formula	case	theory	remark	net Ir atom uptake per ALD cycle at 300 °C [atoms/nm²]	net Ir atom uptake per ALD cycle at 400 °C [atoms/nm²]
Ir growth on Ir(211) by thermal ALD with alternating Ir(C2H4)2Cp and H<sub>2</sub>O pulses	doses: 10 Pa for 2 s then 100 Pa for 10 s, with 5 s purges	a mean-field microkinetic model on optB88-vdW//rev-vdW-DF2 (worse than guessing on published processes)	this model missed its lab check; every site acts as a step edge in the model; the precursor already loosens a ligand as it lands; the model has no sink for the precursor's carbon, so any that stays limits growth; self-limited growth	6.8	3.6